DFT results

At the r2SCAN level, trigonal Ba₂MgS₃ (No. 164) shows a computed VBM–CBM gap of 2.39 eV.

At the PET-OMat-S (machine-learned potential) level, monoclinic Ge₅Si₃ (No. 8) ((010) in-plane biaxial strain of -1%) shows an elastic strain energy of 2.314 meV atom⁻¹ and a mean biaxial stress (tension positive) of -1.667 GPa.

At the HSE06 level, rhombohedral Sc₂In₂YN₅ (No. 160) shows a softest optical mode frequency at q = 0 (negative if unstable) of 80.88 cm-1.

According to HSEsol, cubic TaNi₂ (No. 227) has a density of states within about 0.2 eV of the Fermi energy of 1.190 states/eV per atom.

According to SevenNet-l3i5 (machine-learned potential), orthorhombic VCrPt₄ (No. 47) ([010] axis strained by +3%, remaining dimensions unchanged) (remark: without LO-TO splitting) has an ω_max(Γ) of 215 cm-1.

At the GAM level, orthorhombic In₃AlAs₂Sb₂ (No. 25) ([010] axis strained by +3%, remaining dimensions unchanged) shows an elastic strain energy of 6.394 meV atom⁻¹ and a tension-positive uniaxial stress of 2.078 GPa.

At the r2SCAN level, hexagonal NbAl₅ (No. 182) shows a V/N of 16.0 Å³ per atom.

According to r2SCAN, orthorhombic ScRuGa (No. 63) has a mass density of 7.140 g/cm3, a mean nearest-neighbour (NN) spacing of 2.578 Å, a cell length a of 4.326 Å, a lattice parameter b of 10.46 Å, a lattice parameter c of 4.436 Å and a mean distance between the scandium site and the 14 closest atoms of 3.010 Å.

According to r2SCAN, rhombohedral PbSnSSe (No. 160) has a softest optical mode frequency at q = 0 (negative if unstable) of -42.94 cm-1.

According to r2SCAN, rhombohedral MgSrF₂ (No. 166) has a formation enthalpy of -2.43 eV/atom.

At the HSE06 level, orthorhombic Sn₃Si₆C (No. 44) ((001) in-plane biaxial strain of +3%) shows a V/N of 22.4 Å³ per atom.

According to HSE06, monoclinic silver carbonate (under 12 GPa) has a computed Eg^dir of 2.781 eV.

According to HSE06, Hg2Mg2Se3Te (P-4m2) (+1.6% biaxial strain in the (100) plane, other dimensions held) has a softest optical mode frequency at q = 0 (negative if unstable) of 20.00 cm-1.

According to HISS, tetragonal NaIn₃P₂Te₂ (No. 115) ((001) in-plane biaxial strain of -1%) has a V/N of 30.5 Å³ per atom.

According to HSE06, tetragonal WCuNi₂ (No. 119) (in the WPtNi₂ lattice) has a computed VBM–CBM gap of 0.00 eV.

At the GFN1-xTB (tight binding) level, Al5As4Sb (I-4) shows a B0 of 68 GPa.